r2SCAN+D3(BJ) predicts that a (11-20) slab of La2ZnVO6 (space group No. 148) (t_film = 8.4 Å) (remark: doubtful: it includes the strain energy of another functional's geometry) has a surface energy of 1.27 J/m2.
HSE06 hybrid DFT gives a (11-20) slab of Cu3Al4 (space group No. 166) (t_film = 7.0 Å) (remark: doubtful: it includes the strain energy of another functional's geometry) a surface energy of 1.12 J/m2.
DFT (PBEsol) predicts that a (001) slab of TiTaSn (space group No. 139) (t_film = 14.6 Å) has a surface energy of 0.99 J/m2.
DFT (PBEsol) gives the (100) surface of Cs2SnBrI3 (space group Immm) (11.5 Å film) (remark: doubtful: the k-mesh, or the interpolation on it, may be too coarse) a surface energy of 0.06 J/m2.
HISS+SOC gives the (110) surface of LiScPdSn (space group F-43m) (11.4 Å film) (remark: doubtful: it includes the strain energy of another functional's geometry) a surface energy of 1.18 J/m2.
r2SCAN+SOC gives a (100) slab of LuPb2 (space group No. 139) (t_film = 5.8 Å) a surface energy of 0.71 J/m2.
DFT (PBEsol) predicts that a (001) slab of Bi2SO6 (space group No. 15) (t_film = 7.8 Å) has a surface energy of 0.42 J/m2.
r2SCAN meta-GGA gives a (101) slab of Sc4HfPd5 (space group No. 123) (t_film = 12.8 Å) a surface energy of 1.74 J/m2.
r2SCAN meta-GGA gives a (11-20) slab of Ru5RhPt2 (space group No. 156) (t_film = 4.1 Å) a surface energy of 2.91 J/m2.
r2SCAN+SOC gives the (101) surface of Ag3Cu (space group P4/nmm) (8.4 Å film) (remark: doubtful: it includes the strain energy of another functional's geometry) a surface energy of 1.18 J/m2.
HSE06 hybrid DFT gives a (100) slab of Ga2PAs (space group No. 29) (t_film = 10.2 Å) a surface energy of 0.57 J/m2.
r2SCAN meta-GGA predicts that the (100) surface of V5Al2 (space group C2/m) (9.1 Å film) has a surface energy of 2.58 J/m2.
HSE06 hybrid DFT gives a (101) slab of Ba2La4As3N2 (space group No. 139) (t_film = 14.3 Å) (remark: doubtful: it includes the strain energy of another functional's geometry) a surface energy of 0.65 J/m2.
r2SCAN+D3(BJ)+SOC gives a (110) slab of Sc4Zr5 (space group No. 139) (t_film = 13.5 Å) (remark: doubtful: it includes the strain energy of another functional's geometry) a surface energy of 1.42 J/m2.
WC predicts that a (001) slab of Ba2NiO4 (space group No. 139) (t_film = 6.4 Å) (remark: doubtful: it includes the strain energy of another functional's geometry) has a surface energy of 0.38 J/m2.
DFT (PBEsol) gives a (010) slab of Cd2OS (space group No. 8) (t_film = 3.9 Å) a surface energy of 0.43 J/m2.
HSE06 hybrid DFT predicts that the (100) surface of CaPd4In2 (space group P42/mnm) (3.9 Å film) (remark: doubtful: it includes the strain energy of another functional's geometry) has a surface energy of 1.16 J/m2.
DFT (PBEsol) predicts that the (010) surface of Cs2NH5 (space group Cm) (10.9 Å film) has a surface energy of 0.16 J/m2.
HSE06 hybrid DFT predicts that a (100) slab of Na3TaS4 (space group No. 121) (t_film = 12.3 Å) has a surface energy of 0.36 J/m2.
DFT-LDA predicts that a (110) slab of CaYS2 (space group No. 123) (t_film = 8.3 Å) (remark: doubtful: it includes the strain energy of another functional's geometry) has a surface energy of 0.73 J/m2.
DFT (PBEsol) predicts that a (001) slab of HfCo4Ge6 (space group No. 121) (t_film = 8.5 Å) has a surface energy of 1.47 J/m2.
HISS predicts that a (100) slab of Au4Cu4In (space group No. 87) (t_film = 12.1 Å) (remark: doubtful: it includes the strain energy of another functional's geometry) has a surface energy of 1.07 J/m2.
DFT (PBEsol) gives a (0001) slab of Rb2HfCl6 (space group No. 148) (t_film = 11.6 Å) a surface energy of 0.06 J/m2.
vdW-DF-cx predicts that a (010) slab of Bi2InO4F (space group No. 12) (t_film = 3.4 Å) (remark: doubtful: it includes the strain energy of another functional's geometry) has a surface energy of 0.92 J/m2.